{"compound": "wurtzite GaN", "space_group": "P63mc", "system": "P on N's site next to a vacancy of N, charge 0, spin 1/2, about Cs symmetry", "method": "PBEsol on HSE06 geometries", "total gallium spin population [electrons]": 0.61, "total nitrogen spin population [electrons]": 0.39, "total phosphorus spin population [electrons]": 0.00}
{"compound": "trigonal LiNbO3", "system": "Zr dopant on a Li site (ZrLi)", "method": "r²SCAN", "zirconium Bader net charge at a total defect charge of +3 [e]": 2.67}